Calculations on monoclinic Zn3Al2Te6 in C2 with the study of doping limits (r²SCAN, against HSE06's band edges) yield a p-type doping limit above the VBM of 0.35 eV and an n-type doping limit below the conduction band minimum of 0.775 eV.

Calculations on triclinic Cu2ZnGeTeS3 in P1 with the study of doping limits (r²SCAN, against HSE06's band edges) yield a p-type doping limit above the VBM of 0.10 eV and an n-type doping limit below the conduction band minimum of 0.84 eV.

Calculations on tetragonal NaCuO in I4/mmm with the study of doping limits (r²SCAN, against HSE06's band edges) yield a p-type doping limit above the VBM of -0.32 eV and an n-type doping limit below the conduction band minimum of -0.05 eV.

With the study of doping limits (r²SCAN+rVV10, against HSE06's band edges), we obtain for rock-salt barium monotelluride a p-type doping limit above the VBM of -0.41 eV and an n-type doping limit below the conduction band minimum of -1.388 eV.

With the study of doping limits (r²SCAN, against HSE06's band edges), we obtain for ilmenite-type magnesium metastannate in R-3 a p-type doping limit above the VBM of 2.02 eV and an n-type doping limit below the conduction band minimum of 0.11 eV.

With the study of doping limits (r²SCAN+rVV10, against HSE06's band edges), we obtain for Ge2Sb2Se5 in P21/m a p-type doping limit above the VBM of -0.04 eV and an n-type doping limit below the conduction band minimum of 0.53 eV.

With the study of doping limits (r²SCAN+rVV10, against HSE06's band edges), we obtain for hexagonal Y2CSe in P6_3/mmc a p-type doping limit above the VBM of 0.30 eV, an n-type doping limit below the conduction band minimum of -1.26 eV and a larger of the doping-limit offsets EC − E_lim(n) and E_lim(p) − EV of 0.30 eV.

Calculations on Hg2CdTe3 in Cmc21 with the study of doping limits (r²SCAN+rVV10, against HSE06's band edges) yield a p-type doping limit above the VBM of -0.38 eV and an n-type doping limit below the conduction band minimum of -0.39 eV.

Calculations on Ga2TeS2 in Cc with the study of doping limits (r²SCAN+rVV10, against HSE06's band edges) yield a p-type doping limit above the VBM of -0.38 eV and an n-type doping limit below the conduction band minimum of 0.26 eV.

Calculations on orthorhombic Mg3ZnTe4 in Pmn2_1 with the study of doping limits (r²SCAN, against HSE06's band edges) yield a p-type doping limit above the VBM of 0.01 eV and an n-type doping limit below the conduction band minimum of 0.399 eV.

Calculations on orthorhombic AcTaO4 in Cmc2_1 with the study of doping limits (r²SCAN, against HSE06's band edges) yield a p-type doping limit above the VBM of 1.67 eV.

Calculations on trigonal SrSnTeO6 in P312 with the study of doping limits (r²SCAN, against HSE06's band edges) yield a p-type doping limit above the VBM of 1.91 eV.

Calculations on tetragonal Ag6SiO4(SO4) in I4_1/amd with the study of doping limits (r²SCAN, against HSE06's band edges) yield a p-type doping limit above the VBM of -0.33 eV and an n-type doping limit below the conduction band minimum of -0.51 eV.

Calculations on orthorhombic CuHgInTe3 in C222_1 with the study of doping limits (r²SCAN+rVV10, against HSE06's band edges) yield a p-type doping limit above the VBM of -0.04 eV and an n-type doping limit below the conduction band minimum of 0.20 eV.

Calculations on orthorhombic ScSbS3 in Pnma with the study of doping limits (r²SCAN+rVV10, against HSE06's band edges) yield a p-type doping limit above the VBM of 0.55 eV, an n-type doping limit below the conduction band minimum of 0.37 eV and a doping limit (lesser of n-type and p-type) of 0.37 eV.

With the study of doping limits (r²SCAN, against HSE06's band edges), we obtain for orthorhombic zinc tantalate in Pbcn a p-type doping limit above the VBM of 2.06 eV and an n-type doping limit below the conduction band minimum of 0.81 eV.

With the study of doping limits (r²SCAN, against HSE06's band edges), we obtain for CaZn2Sb2 in P-3m1 a p-type doping limit above the VBM of -0.80 eV, an n-type doping limit below the conduction band minimum of 0.05 eV and a doping limit (lesser of n-type and p-type) of -0.80 eV.

Calculations on monoclinic Ca2MoO5 in C2 with the study of doping limits (r²SCAN, against HSE06's band edges) yield a p-type doping limit above the VBM of 1.63 eV.

With the study of doping limits (r²SCAN, against HSE06's band edges), we obtain for scheelite-type lutetium vanadate a p-type doping limit above the VBM of 1.23 eV and an n-type doping limit below the conduction band minimum of -0.39 eV.

Calculations on orthorhombic Ag2SnSe2S in Cmc2_1 with the study of doping limits (r²SCAN, against HSE06's band edges) yield a p-type doping limit above the VBM of -0.01 eV.

With the study of doping limits (r²SCAN, against HSE06's band edges), we obtain for MgO in Fm-3m a p-type doping limit above the VBM of 0.11 eV, an n-type doping limit below the conduction band minimum of 0.57 eV and a doping limit (lesser of n-type and p-type) of 0.11 eV.

With the study of doping limits (r²SCAN+rVV10, against HSE06's band edges), we obtain for chalcopyrite CdGeAs2 in I-42d a p-type doping limit above the VBM of -0.31 eV and an n-type doping limit below the conduction band minimum of -0.50 eV.

With the study of doping limits (r²SCAN, against HSE06's band edges), we obtain for ZnBeTe2 in I-42d a p-type doping limit above the VBM of -0.71 eV and an n-type doping limit below the conduction band minimum of 0.92 eV.

With the study of doping limits (r²SCAN+rVV10, against HSE06's band edges), we obtain for CuMgInTe3 in I-42d a p-type doping limit above the VBM of 0.34 eV and an n-type doping limit below the conduction band minimum of 0.469 eV.